{"formula": "RbBa2AgBr6", "sg": "R3", "xc": "DFT-r2SCAN", "electron effective mass [m_0]": 0.43}
{"formula": "AlGaNP", "sg": "P1, No. 1", "case": "uniaxial strain ε = +0.75% along [100]", "xc": "DFT-HSE06", "E_strained − E_unstrained [meV atom⁻¹]": 0.420, "σ_uniaxial (tensile > 0) [GPa]": 1.285}
{"formula": "Sc3MgO", "sg": "Pm-3m", "xc": "SevenNet-l3i5 (machine-learned potential)", "softest optical mode frequency at q = 0 (negative if unstable) [cm⁻¹]": 82.90}
{"formula": "Y3CuAl5", "sg": "P-62m, No. 189", "xc": "DFT-PBEsol", "near-Fermi-level density of states (DOS, window half-width ≈ 0.2 eV) [states/eV per atom]": 0.418, "G_Hill [GPa]": 57.11, "Hill-averaged Young's modulus [GPa]": 139.6, "elastic stiffness c11 [GPa]": 142.4, "elastic stiffness c12 [GPa]": 51.39, "elastic stiffness c13 [GPa]": 57.64}